Calculated properties

With r2SCAN+rVV10, we obtain for FeGeOSe in Pca2_1, #29 an electron mass within layers of 2.9 m_e, an electron density of states mass of 10 m_e, an effective density of conduction states at 300 K of 8.2e+20 per cm³, a distance to the next conduction band of its spin of 0.00 eV, a hole mass of 1.1 m_e and a hole mass within layers of 0.76 m_e.
Calculations on NaGa(NH2)4 in P2_1/c, #14 with r2SCAN+rVV10 yield an electron mass within layers of 0.45 m_e, an electron density of states mass of 0.44 m_e, an effective density of conduction states at 300 K of 7.3e+18 per cm³, a distance to the next conduction band of 0.88 eV, a hole mass of 8.8 m_e and a hole mass within layers of 6.9 m_e.